r²SCAN+rVV10 run on Ir(111), with a quarter layer of O in fcc hollows (2×2), Si atom (bonded to 2 Cl, and to O and Ir of the surface) of intact adsorbed SiCl2, coverage 0.98 per nm² (remark: a bond of the surface opens) finished: shortest Si-Cl bond distance = 2.03 Å, largest bond length d(Si–Cl) = 2.19 Å, Si(adsorbate)-O(surface) bond distance = 1.62 Å, Si(adsorbate)-Ir(surface) bond distance = 2.32 Å, z coordinate relative to the highest non-hydrogen atom of the slab without adsorbate = 0.9 Å